First-principles data

Ta5GaB2 [Fmmm], V_Ga⁰ center, simulation box of 32 atoms / r²SCAN / average nearest-neighbor outward relaxation at the defect site: -0.035 Å / maximum host-atom displacement: 0.083 Å
Ba2Pd3AuIn4 [C222] / GGA-PBEsol / cell length a: 6.816 Å / cell length b: 6.866 Å / lattice parameter c: 10.43 Å
(001)-oriented TaSn surface [P213], 5.4 Å slab / HSE06 (remark: doubtful: it includes the strain energy of another functional's geometry) / surface energy σ: 1.39 J m-2
MgScPdNi [F-43m], Sc_Mg⁰ center, vs. pure elements, 32 atoms/cell / LDA (remark: doubtful: it includes the strain energy of another functional's geometry) / formation energy E_f: -0.55 eV
(010)-oriented Pd6Cu5Ge surface [Cmmm], 12.6 Å slab / BEEF-vdW / calculated electronic band gap: 0.00 eV
Ru4Pd2Ni2Si5Ge3 [Cm] / r²SCAN / DOS near EF (about ±0.4 eV): 0.306 states/eV per atom / alloy formation enthalpy from the Pm parent compounds Ru2PdNiGe4 and Ru2PdNiSi4: 13.28 meV/atom
(110)-oriented Ti2TaBi surface [P4/mmm], 7.4 Å slab / r²SCAN / mean NN distance: 2.794 Å / separation of the film's two opposite outermost atomic planes: 5.899 Å / shortest interatomic contact: 2.703 Å
PdNi2 [Immm] / r²SCAN / DOS near EF (about ±0.2 eV): 1.266 states/eV per atom / average Fermi velocity: 2.920 10⁵ m/s / spin polarisation near the Fermi level: -79.37 % / highest spin moment of any atom: 0.839 μB
LaNiRuGe2 [F222] / BEEF-vdW / calculated electronic band gap: 0.00 eV
LaPu2B6C3 [R-3m] / HSE06 (remark: not the ground state) / DOS near EF (about ±0.4 eV): 0.221 states/eV per atom / spin polarisation near the Fermi level: 15.11 % / highest spin moment of any atom: 4.346 μB
Cs2PdHgBr6 [I4/mmm], Hg_Cs⁰ center, simulation box of 40 atoms / r²SCAN / net spin magnetisation per cell: 1 μB / highest spin moment of any atom: 0.481 μB
Mg6VFeO8 [P4/mmm], neutral Mg vacancy (site 3 of 3), 32-atom cell / rMS-RPBEl (remark: doubtful: the cells may differ in a second way, such as a distortion that only some of them made, so their differences needn't come from the stated change) / DOS near EF (about ±0.4 eV): 0.139 states/eV per atom / spin polarisation near the Fermi level: 20.62 %
InGa7Sb8 [Cm] / HSE06 / calculated maximum gap around the Fermi energy: 0.454 eV / calculated energy of the lowest unoccupied state relative to the highest occupied state: 0.454 eV
(100)-oriented Ga2BN2P surface [Imm2], 4.8 Å slab / PBEsol+D3(BJ) / E_vac − E_VBM: 5.16 eV
(110)-oriented ScPd2Pb surface [Fm-3m], 7.0 Å slab / r²SCAN / surface energy σ: 1.02 J m-2
(001)-oriented Pd2Cu2Sn surface [C2/m], 13.6 Å slab / r²SCAN / surface energy σ: 1.58 J m-2
Os2B3 [P63/mmc], (10-10) surface, 10.1 Å film / BEEF-vdW / E_vac − EF: 5.42 eV
6R-TaS2 [R3m], Sn substituting for Ta (site 2 of 2), 1 in 8 / rVV10 / DOS near EF (about ±0.4 eV): 0.469 states/eV per atom
GeTe, neutral Ge vacancy in a sheet, 32-atom cell, Te-rich / PET-OMAD-S (machine-learned potential) / formation energy E_f: 0.67 eV
KTiS2 [R3m], V_K⁰ center, vs. pure elements, 28 atoms/cell / vdW-DF3-opt1 (remark: doubtful: it includes the strain energy of another functional's geometry) / formation energy E_f: 0.99 eV
Sc2RhGa8 [P4/mmm], V_Ga⁰ center (site 1 of 3), vs. pure elements, 33 atoms/cell / r²SCAN / formation energy E_f: 0.66 eV
(010)-oriented YWO4 surface [Cmmm], 13.8 Å slab / LDA (remark: doubtful: it includes the strain energy of another functional's geometry) / surface energy σ: 0.85 J m-2
SrPb3S4 [Cmmm], Cl_S center (next to 5 Pb and 1 Sr), substituted fraction x = 1/16 / r2SCAN+rVV10 (remark: doubtful) / ΔE_sub: 0.06 eV
RhSbS3 [P21/m] / r2SCAN+D3(BJ) / atomic volume: 20.5 A^3/atom